NbWCo10Pt2Al2 (Imm2) / optPBE-vdW (remark: doubtful: it includes the strain energy of another functional's geometry) / mixing energy relative to NbCo5PtAl and WCo5PtAl in the Amm2 structure: -5.743 meV per atom